DFT results

- porous OSG (SiCOH) with CH3/Si = 2/3 (Si27C18O45H54 cell), reaction Si-CH3 + H2 → Si-H + CH4 of one molecule with one Si-CH3 bond, lowest found in a search over such bonds: PBE0-D3(BJ) on r2SCAN+rVV10 geometries (remark: barely checked against measurements; the glass is a bond-switching model; probably about 0.2 eV too low, to judge by coupled cluster on molecules) energy of the activated complex relative to the free gas and the bare glass 2.92 eV